Calculated properties

When an adatom of Au on free-standing monolayer MoSi2N4 is calculated with r²SCAN+rVV10 + spin-orbit coupling (remark: such values missed their lab check), the transition level ε(+/0) measured from the VBM is -0.19 eV, the transition level ε(+/0) measured down from the CBM is 2.09 eV, the vacuum-aligned ε(+1/0) is -5.66 eV, the transition level ε(0/-) measured from the VBM is 1.07 eV, the transition level ε(0/-) measured down from the CBM is 0.83 eV and the vacuum-aligned ε(0/-1) is -4.40 eV.
When the O atom (of those within 4 Å) whose 1s level changes most at an O vacancy (charge +2) in amorphous ternary oxide containing gallium and zinc in a mole ratio of 1 to 5 is calculated with r²SCAN ΔSCF (remark: not checked against measurements; a learned potential made the glass; without the cell's charged background, about 0.2 eV higher per unit of positive charge; some sites include a lasting rearrangement of the glass), the O 1s BE shift vs. the defect-free film's O mean (average of 29 sites) is 0.40 eV, the shift in O 1s core-electron binding energy (ΔCEBE) from the O average of the film without defects, minimum of 29 sites is -0.85 eV, the ΔBE(O 1s) relative to the O mean in the defect-free film (max of 29 sites) is 1.28 eV, the mean O 1s binding-energy shift of the 5 sites coordinated by 1 Ga and 2 Zn, referenced to the mean for O in the defect-free film is 0.50 eV, the mean O 1s binding-energy shift of the 12 sites coordinated by 1 Ga and 3 Zn, referenced to the mean for O in the defect-free film is 0.49 eV and the O 1s BE shift vs. the defect-free film's O mean (average of the 3 sites with 3 Zn as bonded neighbors) is -0.56 eV.
When a Ga atom (bonded to 6 O at 1.95 to 2.15 Å) in amorphous ternary oxide containing indium and gallium in a mole ratio of 1 to 5 (no defects, quench #8) is calculated with r2SCAN meta-GGA (remark: such values missed their lab check; a learned potential made the glass), the quadrupole interaction constant C_Q of the ⁷¹Ga nucleus is -7.6 MHz and the asymmetry parameter η of the electric field gradient tensor is 0.03.
When the gas-phase TiH3F + SiH4 ligand-exchange product complex before dissociation into TiH4 and SiH3F (spin multiplicity 1) is calculated with ωB97X-D3(BJ), the Mayer bond order for the additional inter-reactant H-Si bond is 0.45 and the net charge of the first reactant fragment from Hirshfeld population analysis is -0.14 e.
We ran r²SCAN-D4/SMD//B3LYP-D4 with no outer waters on the aqueous conversion of [Bi(H2PO4)2(H2O)4]⁺ (distorted pentagonal pyramidal, singlet, ligand bound by 2 phosphoryl O, protonated at phosphoryl O ×4) to [Bi(H2PO4)2(H2O)3]⁺ (square pyramidal, singlet, ligand bound by 2 phosphoryl O, protonated at phosphoryl O ×4) (balanced by liquid water; ligand, in any protonation state: phosphate) (remark: not checked against measurements) and found that its ΔG° at 25 °C is 9.8 kJ mol⁻¹.
When Re on Ga's site in zinc-blende GaP (F-43m) (in its lowest form at each charge) is calculated with r2SCAN meta-GGA (remark: not checked against measurements), the triply degenerate eigenvalue of the elastic dipole tensor (q = +1, EF = Ev, > 0 for dilatation of the crystal) is 0.5 eV.
When Au_i in amorphous Si2N2O (charge state 0, averaged over cells) is calculated with r²SCAN+rVV10 on r²SCAN geometries (remark: not checked against measurements; a learned potential made the glass; charge or spin leaves the guest in some cells; a lower path may be missing), the Em for migration 10 Å away from the lowest-energy site is 2.40 eV.
We ran RPBE on r²SCAN geometries on vacancy-mediated Ag diffusion in Ni2Al3 (P-3m1, trigonal) (Al sublattice, paired with V_Al, rich limits at the elemental references or the onset of spontaneous vacancy formation, other compounds not considered) (remark: the same calculation in r2SCAN missed its lab check; an upper bound; diffusion in real samples may be far faster) and found that its diffusion activation energy at the equilibrium vacancy concentration under Ni-rich conditions is 2.46 eV and its diffusion activation energy at the equilibrium vacancy concentration under Al-rich conditions is 3.45 eV.